DFT results

| compound | space group | method | remark | result |
|---|---|---|---|---|
| CoFe2Mn | P4/mmm, no. 123 | DFT-r2SCAN | - | volume per atom 12 Å³ per atom |
| Sn3NiHf5 | P63/mcm, no. 193 | DFT-r2SCAN | - | net magnetization 0.0 μB/atom |
| InAuCe | P-62m, no. 189 | DFT-PBE | - | G-modulus 28.5 GPa; E 75 GPa |
| BiCoAsO6 | P1 | r2SCAN+U | the magnetic order is undecided | net magnetization 0.1 μB/atom |
| MnAsS | Pmn21, no. 31 | DFT-PBE | - | ΔH_f -0.4 eV/atom |
| RbNiFeF6 | Imma | DFT-r2SCAN | - | ΔH_f -2.6 eV/atom |
| Sn2Cs2Se2S3 | P-43m, no. 215 | DFT-r2SCAN | - | density 3.27 g/cm³; energy relative to competing phases 24 meV per atom; cohesive energy E_c 3.31 eV/atom |
| Fe2CrSi | Fm-3m | DFT-r2SCAN | - | ΔH_f -0.1 eV/atom |